crystal & symmetry & case & theory & remark & result \\
\hline
corundum-type indium oxide & No. 167 & uniaxial strain ∥ [1-100]: -4.5%, transverse dimensions constant & r²SCAN & - & energy relative to the unstrained cell 26.62 meV/atom; uniaxial stress, positive in tension -14.70 GPa \\
TiTaRe3 & No. 42 & -1.2% isotropic strain within the (001) plane & PET-MAD-S 1.6 (machine-learned potential) & - & energy relative to the unstrained cell 4.599 meV/atom; mean in-plane stress, positive in tension -4.140 GPa \\
FeRh3Al2 & P4/mmm & -1.6% biaxial strain in the (001) plane & LDA & - & energy relative to the unstrained cell 5.712 meV/atom; mean in-plane stress, positive in tension -4.366 GPa \\
Ag4WO5 & I4/m & -1% biaxial strain in the (001) plane & GAM & - & energy relative to the unstrained cell 1.205 meV/atom; mean in-plane stress, positive in tension -0.890 GPa \\
ordered PbSe0.5S0.5 & No. 123 & +4.5% [001]/[110] shear strain & OFR2 & - & energy relative to the unstrained cell 3.162 meV/atom; shear stress 0.828 GPa \\
Pb7S3Se3Te & No. 160 & (0001)-plane biaxial strain: +2%, cell clamped out of plane & r²SCAN & - & energy relative to the unstrained cell 7.931 meV/atom; mean in-plane stress, positive in tension 2.164 GPa \\
anatase titanium dioxide & - & -0.5% [100] uniaxial strain & GFN1-xTB (tight binding) & - & energy relative to the unstrained cell 0.077 meV/atom; uniaxial stress, positive in tension -0.426 GPa \\
stannite Cu2ZnGeSe4 & I-42m & +3% uniaxial strain along [110] & PET-OMAD-S (machine-learned potential) & - & energy relative to the unstrained cell 4.249 meV/atom; uniaxial stress, positive in tension 2.150 GPa \\
NiSi & Pmmn & +2.4% shear strain between [100] and [001] & PET-OMat-S (machine-learned potential) & - & energy relative to the unstrained cell 2.732 meV/atom; shear stress 3.116 GPa \\
In2GaBNP3 & No. 1 & -2% isotropic strain within the (010) plane & SevenNet-0+D3(BJ) (machine-learned potential) & - & energy relative to the unstrained cell 4.948 meV/atom; mean in-plane stress, positive in tension -2.228 GPa \\
antifluorite dimagnesium carbide & - & +2% [111] uniaxial strain & PBEsol & - & energy relative to the unstrained cell 2.198 meV/atom; uniaxial stress, positive in tension 2.592 GPa \\
Hf3IrPdIn3 & No. 174 & (11-20)-plane biaxial strain: +2%, cell clamped out of plane & PBEsol & doubtful & energy relative to the unstrained cell 13.31 meV/atom \\
Pb4Ga4GeS12 & P-421c & +3.6% biaxial strain in the (001) plane, other dimensions held & PBEsol & - & energy relative to the unstrained cell 12.99 meV/atom; mean in-plane stress, positive in tension 2.229 GPa \\
AgCuO2 & No. 14 & +1.8% [100]/[010] shear strain & vdW-DF-cx & - & energy relative to the unstrained cell 0.428 meV/atom; shear stress 0.694 GPa \\
CS2 & P42/mnm & +1.5% biaxial strain in the (001) plane & PET-OMAD-S+D3(BJ) (machine-learned potential) & doubtful: it relaxed to a cell whose proportions differ from the given one's by over 8% & energy relative to the unstrained cell 0.663 meV/atom; mean in-plane stress, positive in tension 0.168 GPa \\
CaAgTeF & No. 129 & +0.5% [001] uniaxial strain & PET-MAD-S 1.6 (machine-learned potential) & - & energy relative to the unstrained cell 0.081 meV/atom; uniaxial stress, positive in tension 0.244 GPa \\
Rb2TeSeS4 & No. 1 & +1.2% [001] uniaxial strain & PET-OMat-S (machine-learned potential) & - & energy relative to the unstrained cell 0.131 meV/atom; uniaxial stress, positive in tension 0.101 GPa \\
CSi5 & R32 & +1% biaxial strain in the (0001) plane & SevenNet-0 (machine-learned potential) & - & energy relative to the unstrained cell 1.763 meV/atom; mean in-plane stress, positive in tension 1.706 GPa \\
rock-salt CaO & Fm-3m & -1.2% uniaxial strain along [110] & PBEsol & - & energy relative to the unstrained cell 1.220 meV/atom; uniaxial stress, positive in tension -2.373 GPa \\
Mg2CdZnO4 & No. 156 & (0001)-plane biaxial strain: +2.4%, cell clamped out of plane & PET-MAD-S 1.6 (machine-learned potential) & - & energy relative to the unstrained cell 11.66 meV/atom; mean in-plane stress, positive in tension 5.786 GPa \\
RbCl2 & I4/mmm & -1.5% biaxial strain in the (110) plane & PET-MAD-S 1.6 (machine-learned potential) & - & energy relative to the unstrained cell 1.382 meV/atom; mean in-plane stress, positive in tension -0.447 GPa \\
RuIrNi3Al5 & No. 99 & +1% isotropic strain within the (001) plane & PET-OMAD-S (machine-learned potential) & - & energy relative to the unstrained cell 2.001 meV/atom; mean in-plane stress, positive in tension 2.619 GPa \\
AlAsSiS & No. 156 & -1% isotropic strain within the (0001) plane & PET-OMAD-S+D3(BJ) (machine-learned potential) & - & energy relative to the unstrained cell 1.698 meV/atom; mean in-plane stress, positive in tension -1.356 GPa \\
BaSrBi4O12 & No. 12 & -1.6% isotropic strain within the (001) plane & r²SCAN & - & energy relative to the unstrained cell 2.953 meV/atom; mean in-plane stress, positive in tension -1.591 GPa \\
AgFe2SbTe4 & Aem2 & -1.2% biaxial strain in the (001) plane & SevenNet-0 (machine-learned potential) & - & energy relative to the unstrained cell 0.650 meV/atom; mean in-plane stress, positive in tension -0.267 GPa \\
tantalum(V) nitride & No. 63 & uniaxial strain ∥ [100]: +3%, transverse dimensions constant & PET-OMAD-S (machine-learned potential) & - & energy relative to the unstrained cell 13.74 meV/atom; uniaxial stress, positive in tension 11.30 GPa \\
KRb5Ag2Br4 & No. 12 & -2.25% [100] uniaxial strain & r²SCAN & - & energy relative to the unstrained cell 0.729 meV/atom; uniaxial stress, positive in tension -0.237 GPa \\
ordered In0.75Al0.25P & No. 166 & uniaxial strain ∥ [0001]: +3%, transverse dimensions constant & r²SCAN & - & energy relative to the unstrained cell 7.518 meV/atom; uniaxial stress, positive in tension 4.042 GPa \\
In3GaTe2Se2 & R3m & +1.2% biaxial strain in the (0001) plane & PET-OMat-S+D3(BJ) (machine-learned potential) & - & energy relative to the unstrained cell 1.908 meV/atom; mean in-plane stress, positive in tension 0.820 GPa \\
Hf2Sn3S4Se6 & No. 156 & -1.5% isotropic strain within the (0001) plane & PET-OMat-S+D3(BJ) (machine-learned potential) & - & energy relative to the unstrained cell 5.051 meV/atom; mean in-plane stress, positive in tension -2.293 GPa \\
TaTiIr10 & No. 47 & -2% isotropic strain within the (001) plane & PET-OMat-S (machine-learned potential) & - & energy relative to the unstrained cell 19.84 meV/atom; mean in-plane stress, positive in tension -11.19 GPa \\
In3GaTeS3 & Pm & -1% biaxial strain in the (001) plane & r²SCAN & - & energy relative to the unstrained cell 0.941 meV/atom; mean in-plane stress, positive in tension -0.507 GPa \\